DFT results

cubic GaSb (F-43m, #216), recoiling Sb atom, 17.2 eV PKA bonded to 4 Ga, 144-atom supercell, 0 K, recoil along [-0.08 -1 -0.75], 33° from the direction to a bonded neighbor, impact parameter 0.7 Å relative to the Sb atom 4.3 Å ahead, single trajectory
functional: r2SCAN molecular dynamics
elapsed time t at peak PE: 233.8 fs
recoil atom displacement at peak potential energy: 3.21 Å
d<sub>min</sub>(Ga–Ga) reached in the cell: 2.14 Å
Ga–Sb distance of closest approach in the simulation cell: 2.00 Å
d<sub>min</sub>(Sb–Sb) reached in the cell: 2.37 Å

cubic InP (F-43m, #216), recoiling P atom, primary knock-on atom with 4 bonds to In, given 14.3 eV of kinetic energy along [-0.2 -1 -0.57], 29° from head-on with a bonded neighbor, aimed 1.2 Å wide of the In atom 2.2 Å ahead, one 144-atom simulation at 0 K
functional: r2SCAN molecular dynamics
elapsed time t at peak PE: 192.9 fs
recoil atom displacement at peak potential energy: 3.89 Å
d<sub>min</sub>(In–In) reached in the cell: 2.68 Å
In–P distance of closest approach in the simulation cell: 1.80 Å
d<sub>min</sub>(P–P) reached in the cell: 1.85 Å

MoS<sub>2</sub>, recoiling Mo atom, 2H phase, S coordination 6, 150 atoms, 0 K, r2SCAN+rVV10 a and c, Miller-Bravais recoil direction [-1 0.5 0.5 0.29], 24° from the nearest bond, impact parameter 1.0 Å relative to the S atom 2.2 Å ahead, one trajectory, recoil energy 20.6 eV
functional: r2SCAN molecular dynamics
elapsed time t at peak PE: 89.4 fs
recoil atom displacement at peak potential energy: 2.59 Å
d<sub>min</sub>(Mo–Mo) reached in the cell: 2.27 Å
Mo–S distance of closest approach in the simulation cell: 1.80 Å
d<sub>min</sub>(S–S) reached in the cell: 2.08 Å